Simulation summary

Formula & Space group & Case & Method & Remark & Result \\
\hline
Cu3SbSe4 & I-42m & -2.25% biaxial strain in the (110) plane, other dimensions held & PET-OMAD-S (machine-learned potential) & - & energy relative to the unstrained cell 10.69 meV/atom; mean in-plane stress, positive in tension -3.622 GPa \\
Al$_2$TeSe & P$\bar{6}$m2, No. 187 & - & rev-vdW-DF2 & - & formation energy -0.53 eV/atom \\
Ba$_3$Sc$_2$Bi$_4$ & C2/m, No. 12 & - & hybrid DFT (HSE06) & - & calculated band gap 0.80 eV \\
W2VMoS8 & Imm2 & - & rev-vdW-DF2 & - & density of states within about 0.4 eV of the Fermi level 0.304 states/eV per atom \\
Lu$_2$BiO$_2$ & I4/mmm, No. 139 & - & HSEsol & - & volume 18.6 Å³/atom \\
Mg$_2$V$_2$O$_7$ & P$\bar{1}$, No. 2 & - & HISS & doubtful & mean electron effective mass 4.66 m_e \\
GePbC$_2$ & P3m1, No. 156 & - & DFT (LDA) & - & density of states within about 0.4 eV of the Fermi level 0.122 states/eV per atom \\
C$_2$H$_3$N & P2$_1$/c, No. 14 & - & DD-r²SCANH & - & calculated band gap 10.92 eV \\
Fe$_2$Ni$_5$Pd$_5$ & Pmm2, No. 25 & Pmm2 ordering, 67% unlike pairs & DFT (r2SCAN) & - & net magnetic moment 0.99 μB/atom \\
BaSrCoVO6 & F-43m & - & DFT (r2SCAN) & - & calculated band gap 0.80 eV \\
Mg$_4$LaAl$_3$ & P4/mmm, No. 123 & - & MS1 & - & formation energy -0.14 eV/atom \\
Ag2CO3 & P21/m & -1.5% uniaxial strain along [100] & DFT (r2SCAN) & - & longest distance from C to its first shell of neighbours 1.302 Å; mean transverse strain 0.349 % \\